Simulation summary

## hexagonal Au3 Pt1 [No. 187], cobalt substituting for platinum (Co_Pt), substituted fraction x = 1/9
HSE results
remark: doubtful
density of states within about 0.4 eV of the Fermi level: 0.350 states/eV per atom